bare W(110), B atom (in B2H5; bonded to 4 H and B) of the adsorbed product of the step B2H6 → H* + B2H5* (B2H6 dissociates at its B-H bond), coverage 0.88 per nm² / RPBE ΔSCF on r2SCAN+rVV10 geometries (remark: not checked against measurements; the product may have lower forms) / core-level B 1s binding-energy shift (relative to B bonded to 4 H and B in gaseous B2H6, after adding the adsorbate-free surface's work function): -3.67 eV
h-boron nitride, C incorporated on the N sublattice paired with H at an interstitial site (C_N–H_i), at the measured lattice, charge 0, atom: B with 2 N at 1.44 Å and 1 C at 1.52 Å, 1.5 Å from the defect / HSE06 ΔSCF on r2SCAN geometries (remark: such values missed their lab check, which had only other elements) / core-level B 1s binding-energy shift (relative to the perfect crystal): -0.77 eV
surface-fluorinated (-111)-oriented monoclinic HfO2 (fluorine areal density 18.3 nm⁻²), B atom (bonded to 3 F, and to F of the surface) of intact adsorbed BF3, coverage 0.76 per nm² / r2SCAN ΔSCF on r2SCAN+rVV10 geometries (remark: not checked against measurements; the surface is metastable, as it has a lower form; a bond of the surface opens) / core-level B 1s binding-energy shift (relative to B bonded to 3 F in gaseous BF3): -1.35 eV / initial-state part of the B 1s shift (relative to B bonded to 3 F in gaseous BF3): 0.53 eV / final-state (screening) part of the B 1s shift (relative to B bonded to 3 F in gaseous BF3): -1.88 eV
hydroxylated wurtzite ZnO(0001) (5.6 bridging OH/nm²), B atom (in B2H6; bonded to 3 H, and to O of the surface) of reacted B2H6 (rearranged), coverage 0.92 per nm² / HSE06 ΔSCF on r2SCAN+rVV10 geometries (remark: not checked against measurements; the slab has an unscreened polarization field; other products may be lower) / core-level B 1s binding-energy shift (relative to B bonded to 4 H and B in gaseous B2H6): -3.14 eV
low quartz (silica), B incorporated on the Si sublattice paired with K at an interstitial site (B_Si–K_i), charge 0, atom: B with 4 O at 1.43 to 1.53 Å, part of the defect / PBEsol ΔSCF on r2SCAN geometries (remark: such values missed their lab check, which had only other elements) / core-level B 1s binding-energy shift (relative to B on Si's site at charge -1): 1.11 eV
wurtzite GaN [P63mc], B on Ga's site next to Sn on Ga's site, charge +1, atom: B with 4 N at 1.63 to 1.69 Å, part of the defect / HSE06 ΔSCF on r2SCAN geometries (remark: such values missed their lab check, which had only other elements) / core-level B 1s binding-energy shift (relative to B on Ga's site at charge 0): 0.46 eV